Calculated properties

compound; system; theory; remark; C_Q (e²qQ/h) of ¹⁷O [MHz]; quadrupolar asymmetry parameter ηQ
amorphous InGaZnO4 of low density (5.24 g/cm³); "O atom (bonded to 2 In and 2 Ga; to 2 In and 1 Ga without the defect; 2.80 Å from the defect) at interstitial H (charge -1; as H on metal; nearest metals Zn at 1.8 Å, In at 1.9 Å, Zn at 2.7 Å, Ga at 2.7 Å and In at 2.8 Å)"; r2SCAN meta-GGA; "such values missed their lab check; a learned potential made the glass; usually not the lowest form at this charge; includes a lasting rearrangement of the glass"; 4.88; 0.20